compound & system & theory & remark & ²H quadrupole coupling constant C_Q [MHz] & asymmetry η$_{Q}$ of the quadrupole coupling tensor \\
\hline
amorphous indium gallium oxide with an atomic In:Ga ratio of 1:2 & H atom (neighbours Ga at 1.61 Å (which has 4 O), Ga at 1.84 Å (4 O); nearest O at 2.28 and 2.45 Å) at an O vacancy holding two H (charge 0; as two H on metals; the missing O was bonded to 3 Ga; nearest metals Ga at 1.9 Å, Ga at 2.3 Å, Ga at 2.7 Å, Ga at 3.0 Å and Ga at 3.3 Å) & LAK on r2SCAN geometries & such values missed their lab check, which had only other elements; a learned potential made the glass; includes a lasting rearrangement of the glass & 0.083 & 0.27 \\
amorphous InGaZnO$_{4}$ & H atom (neighbours Ga at 1.66 Å (which has 4 O), Ga at 1.83 Å (4 O); nearest O at 2.38 and 2.40 Å) at an O vacancy holding one H (charge -1; as H on metal; the missing O was bonded to 2 Ga and 1 Zn; nearest metals Ga at 1.4 Å, Zn at 1.9 Å, Ga at 2.3 Å, Ga at 3.0 Å and Zn at 3.4 Å) & r2SCAN & such values missed their lab check, which had only other elements; a learned potential made the glass; it may ionize in a larger cell; metals trap two of the electrons, and in HSE06 such forms are almost never as stable as charge +1 & 0.050 & 0.72 \\
amorphous multicomponent oxide with In, Ga and Zn cations in a mole ratio of 1:2:1 & H atom (neighbours In at 1.75 Å (which has 4 O), In at 2.29 Å (5 O); nearest O at 2.56 and 2.57 Å) at an O vacancy holding one H (charge -1; as H on metal; the missing O was bonded to 2 In and 1 Ga; nearest metals Zn at 1.6 Å, Ga at 1.7 Å, In at 2.3 Å, In at 2.5 Å and In at 3.7 Å) & HSE06 on r2SCAN geometries & such values missed their lab check, which had only other elements; a learned potential made the glass; metals trap two of the electrons, and in HSE06 such forms are almost never as stable as charge +1 & 0.054 & 0.28 \\
amorphous Ga2O3 & H atom (neighbours Ga at 1.55 Å (which has 4 O), Ga at 1.95 Å (3 O); nearest O at 2.54 and 2.55 Å) at an O vacancy holding one H (charge -1; as H on metal; the missing O was bonded to 3 Ga; nearest metals Ga at 1.5 Å, Ga at 1.8 Å, Ga at 2.2 Å, Ga at 3.3 Å and Ga at 3.4 Å) & r2SCAN & such values missed their lab check, which had only other elements; a learned potential made the glass; metals trap two of the electrons & 0.084 & 0.20 \\
amorphous gallium zinc oxide with an atomic Ga:Zn ratio of 1:5 & H atom (of a hydroxyl; nearest O at 0.968 and 2.20 Å; its O has Zn at 2.01 Å (which has 4 O), Zn at 2.03 Å (4 O), Zn at 2.07 Å (4 O)) at interstitial H (charge +1; as a hydroxyl; nearest metals Zn at 2.3 Å, Zn at 2.5 Å, Zn at 2.5 Å, Zn at 2.6 Å and Zn at 2.7 Å) & LAK on r2SCAN geometries & such values missed their lab check, which had only other elements; a learned potential made the glass & 0.292 & 0.02 \\
amorphous indium zinc oxide with an atomic In:Zn ratio of 2:1 & H atom (neighbours In at 1.89 Å (which has 4 O), In at 2.08 Å (5 O); nearest O at 2.67 and 2.85 Å) at an O vacancy holding one H (charge +1; as H on metal; the missing O was bonded to 3 In and 1 Zn; nearest metals In at 2.0 Å, Zn at 2.2 Å, In at 2.2 Å, In at 2.7 Å and Zn at 3.3 Å) & LAK on r2SCAN geometries & such values missed their lab check, which had only other elements; a learned potential made the glass & 0.043 & 0.46 \\
amorphous multicomponent oxide with In, Ga and Zn cations in a mole ratio of 5:1:6 & H atom (of a hydroxyl; nearest O at 0.979 and 1.76 Å; its O has Zn at 1.98 Å (which has 4 O), Zn at 2.15 Å (4 O), In at 2.16 Å (5 O)) at interstitial H (charge -1; as a hydroxyl; nearest metals Zn at 2.3 Å, Zn at 2.4 Å, Zn at 2.5 Å, In at 2.9 Å and Zn at 2.9 Å) & HSE06 on r2SCAN geometries & such values missed their lab check, which had only other elements; a learned potential made the glass; it may ionize in a larger cell; metals trap two of the electrons, and in HSE06 such forms are almost never as stable as charge +1; includes a lasting rearrangement of the glass & 0.253 & 0.03 \\
amorphous Ga-Zn oxide (Ga:Zn = 1:1) & H atom (neighbours Zn at 1.63 Å (which has 4 O), Zn at 1.77 Å (4 O); nearest O at 2.60 and 2.61 Å) at an O vacancy with one H 2.5 Å away (charge -1; as H on metal; the missing O was bonded to 1 Ga and 2 Zn; the metals nearest to the vacant site are Ga at 1.6 Å, Zn at 1.7 Å, Zn at 2.2 Å, Ga at 2.9 Å and Ga at 3.3 Å) & HSE06 on r2SCAN geometries & such values missed their lab check, which had only other elements; a learned potential made the glass; metals trap two of the electrons & 0.072 & 0.24 \\